Crystal	Space group	Case	Theory	Remark	Result
CdSeTe2Zn2	#119	-	r2SCAN meta-GGA	-	ΔE_f -0.6 eV per atom
disilicon carbide	#119	-	DFT-LDA	-	N(E) within ~0.2 eV of E_F 0.164 states/eV per atom
Sc4Au2CuGa	R-3m	(11-20) surface, 11.7 Å film	HSE06 hybrid DFT	-	calculated VBM–CBM gap 0.0 eV
ilmenite-type sodium manganese trichloride	-	neutral Na vacancy, 30-atom supercell	r2SCAN meta-GGA	-	mean outward displacement of first-shell atoms from the defect site 0.072 Å; largest displacement of a host atom 0.119 Å
Co2S2Sc7 (0 1 0)	#44	6.8 Å thick film	HSE12s	-	calculated VBM–CBM gap 0.0 eV
bismuth pyrotitanate (1 1 0)	#12	5.6 Å thick film	DFT-LDA	doubtful: it includes the strain energy of another functional's geometry	specific surface energy 0.9 J m-2
Co6ScTi5	#71	neutral Ti vacancy (site 1 of 3), 24-atom supercell	r²SCAN+rVV10	-	N(E) within ~0.4 eV of E_F 0.438 states/eV per atom; spin polarisation near the Fermi level 54.61 %; total magnetic moment per cell 6.81 μ_B; largest local spin magnetic moment μ_spin 1.296 μ_B
Rh2SnY	#123	neutral Sn vacancy, 32-atom supercell	r2SCAN meta-GGA	-	mean outward displacement of first-shell atoms from the defect site -0.029 Å; largest displacement of a host atom 0.272 Å